Simulation summary

HSE06 hybrid DFT run on C4 Cu1 Ga1 N4 (P-43m), uniaxial [111] strain of +0.75% finished: calculated energy band gap = 4.68 eV
PBE0 run on chalcopyrite ZnSnN2 (I-42d) finished: calculated energy band gap = 1.82 eV
DFT-LDA run on La1 Rb2 Te4 Y1 (P2/m) finished: calculated energy band gap = 1.22 eV
LDA (VWN) run on TeS2 (P-3m1), +1.5% biaxial strain in the (0001) plane finished: calculated energy band gap = 0.00 eV
r2SCAN meta-GGA run on Au1 I4 Li2 Na1 (I-42m) finished: calculated energy band gap = 2.83 eV
LDA+U run on Cu6 Ta1 Te8 V1 (P-4m2) finished: calculated energy band gap = 0.82 eV
HSE06 hybrid DFT run on gallium nitride (GaN) (P42/mnm) finished: calculated energy band gap = 3.19 eV [measured: GaN (wurtzite, P63mc): band gap = 3.3 eV]
PBE0 run on GeSi4 (R-3m) finished: calculated energy band gap = 1.74 eV [measured: Si0.8Ge0.2 (alloy, amorphous): optical gap = 1.62 eV (film, hydrogenated (a-Si1-xGex:H), glow discharge)]
HSE06 hybrid DFT run on InAl2PSb2 (P3m1) finished: calculated energy band gap = 0.32 eV
TM run on Al1 Co4 Nb1 (F-43m) finished: calculated energy band gap = 0.00 eV
GGA-PBEsol run on Ag1 Al3 Ti1 (P3m1) finished: calculated energy band gap = 0.00 eV
HSE06 hybrid DFT run on Cd1 Mg2 Sn2 Te5 (R3m) finished: calculated energy band gap = 0.71 eV